Calculated properties

At the DFT-LDA level, Cd2HgSTe2 (Imm2) shows an atomic volume of 29.7 A^3/atom.

At the optPBE-vdW level, MgSc2Ir (Fm-3m) shows an atomic volume of 18.7 A^3/atom.

According to GGA-PBEsol, trigonal Cs3Bi2Cl9 has an atomic volume of 33.5 A^3/atom.

At the GGA-PBEsol level, BeZnCd2S4 (P-42m) shows an atomic volume of 20.3 A^3/atom.